Calculations on the Heusler Co₂MnGa (110) surface (6.1 Å thin film) with PBE yield a density of states within about 0.2 eV of the Fermi energy of 0.977 states/eV per atom, a spin polarisation of the electronic states near the Fermi level of -6.65 % and a maximum spin magnetic moment on a single atom of 3.173 μB. Calculations on a S-on-P substitution (site 3 of 4) in TaNb₂AsP₂ (space group Cm) (sublattice concentration 1/12) with PBE yield a lattice constant a of 12.05 Å, a unit cell dimension b of 3.381 Å, a unit-cell parameter c of 10.13 Å, an average distance from the impurity site to the 6 nearest atoms of 2.561 Å and a volume change per atom of -0.179 %. Calculations on an atomically thin sheet of WMoO₆ (tungsten molybdenum oxide) (space group Pm) (N = 2 layers) with rev-vdW-DF2 (remark: doubtful) yield an IP of 7.87 eV. Calculations on Bi₄Sb₄Te₃Se₃ (space group Cm) with PET-OMAD-S+D3(BJ) (machine-learned potential) yield a B_0 of 50 GPa. With PBE0@PBE, we obtain for the zinc-blende gallium nitride (110) surface (11.0 Å thin film) an IP of 6.95 eV. As measured, GaN (P63mc) has an ionisation energy of 7.5 eV (p-type; sum of electron affinity and band gap). With r²SCAN, we obtain for the (001) surface of NbCrP (space group Pnma) (3.7 Å film) (remark: doubtful: differences from other cells or methods may come from unequal k-meshes, smearings or other settings) a spin polarisation of the electronic states near the Fermi level of -16.06 %. Calculations on Y₃C₂Br (space group P3̄m1) with LDA yield a B_0 of 96 GPa. With PBE, we obtain for CuAu-I-type Ga₂SbAs an atomic volume of 26.8 Å^3/atom. With PBE, we obtain for a neutral Si vacancy defect in Hf₂SnSiO₈ (space group I4̄m2) (pure-element reservoirs, 48-atom supercell) a formation enthalpy of 13.62 eV. With PBE, we obtain for the (100) surface of FeNiB2 (space group Pmn21) (9.2 Å film) (remark: doubtful) an average nearest-neighbour interatomic distance of 1.938 Å, a height difference between the highest and lowest nuclei in the film of 7.725 Å and a min. internuclear distance of 1.790 Å. With LDA, we obtain for a (110)-oriented film of PbSnTe₂ (lead tin telluride) (film thickness ~10 Å, {100}-oriented with respect to the parent cubic axes) an IP of 4.31 eV. With PBE, we obtain for the (001) surface of Hf2TiC3 (space group Immm) (14.3 Å film) a workfunction of 2.98 eV. With HSE06+D3(BJ), we obtain for a (11-20) film of ZnSiAsSb (about 8 Å thick (on the ordered crystal's own axes), with Bi for the outermost As) an IP of 4.73 eV. Calculations on a Te-on-Sb substitution (site 2 of 5) in Al₆Sb₅As (space group Pm) (sublattice concentration 1/10) with r²SCAN+D4 (remark: doubtful: it includes the strain energy of another functional's geometry) yield a ΔE_sub of 0.56 eV. Calculations on a neutral Co vacancy in NiCoSi4 (space group R-3m) (24-atom cell) with PBE yield an average nearest-neighbor outward relaxation at the defect site of -0.050 Å and a largest displacement magnitude among host-lattice atoms of 0.141 Å. With PET-OMat-S (machine-learned potential), we obtain for the γ''-iron mononitride (110) surface (7.5 Å thin film) a surface energy per unit area of 1.36 J/m².